Calculated properties

Crystal; Symmetry; Case; Functional; Remark; eQV_zz/h for ⁹⁵Mo [MHz]
rutile titanium dioxide; #136; Mo substituting for Ti, charge 0, spin 1, about C2h symmetry, nucleus: Mo with 6 O at 1.97 to 2.05 Å, part of the defect and with the most spin; PBEsol on HSE06 geometries; not checked against measurements; 1.88